{"compound": "AlCu2Rh", "space_group": "F-43m", "method": "PBEsol", "cell volume per atom [Å3/atom]": 12.5}
{"compound": "TaF4 (tantalum(IV) fluoride)", "space_group": "I4/mmm", "method": "vdW-DF3-opt1", "cell volume per atom [Å3/atom]": 12.8}
{"compound": "CoMoTa2", "space_group": "P4/mmm", "method": "r²SCAN", "cell volume per atom [Å3/atom]": 15.4}
{"compound": "PtW", "space_group": "Pmma", "method": "r²SCAN", "cell volume per atom [Å3/atom]": 15.3}